First-principles data

Task: estimate the PET-OMat-S (machine-learned potential) result for KIBr$_{2}$ [R$\bar{3}$m] (remark: without LO-TO splitting).
Answer: highest zone-center phonon frequency 156 cm-1